DFT results

Crystal	Case	Theory	Remark	Result
a free-standing (111) film of 2 cation layers cut from polar orthorhombic (Pca21) ZrO2	polar axis c, with 4 H2O taken up on each face per 46 Å² cell	LDA on r²SCAN+rVV10 geometries	not checked against measurements; some molecules are loosely bound and turn easily; sensitive to the arrangement of H	vacuum-level shift on going from the negatively to the positively polarised face -0.22 eV
the aqueous cleavage of the Al-Sb bond of Al(OH)2(H2O)-SbH2 (a cluster model of AlSb) by HF	3 further explicit waters, etchant at 1 mol/L, a path on which the metal first binds the new group	ωB97M-V/C-PCM//B3LYP-D4	this method missed its lab check; the metal has fewer neighbors than in many solids, so may react far more easily than its film; the metal may hold too few waters; ωB97M-V's barriers on metals are below measured ones	activation free energy at 25 °C (largest rise from the reactants or any earlier minimum) 41.9 kJ mol⁻¹; per-bond log10 TST rate (rate in s⁻¹) for 1 M etchant at T = 25 °C 5.4